First-principles data

SrLaIn$_{2}$ in Pmmm, orthorhombic
functional: r2SCAN meta-GGA
small-sphere absorption in water over the 400–700 nm range: 23 μm²/μm³
small-sphere absorption in water over the 700–1350 nm range: 5.6 μm²/μm³

Ni13Pd2 in P-1
functional: r2SCAN meta-GGA
shear elastic modulus: 64.5 GPa
Young's modulus of elasticity: 175 GPa
Poisson's ratio: 0.35
ρ$_{calc}$: 9.52 g cm⁻³
bulk modulus B: 201 GPa
elastic anisotropy index Aᵁ: 0.41

CmH2Br in R-3m
functional: HSE06 hybrid DFT
calculated band gap: 2.6 eV

Ca$_{2}$Pd$_{3}$As in R-3m, rhombohedral
functional: r2SCAN meta-GGA
optical dielectric constant (real part, 633 nm): -5.2
imaginary part of the dielectric function at 633 nm: 11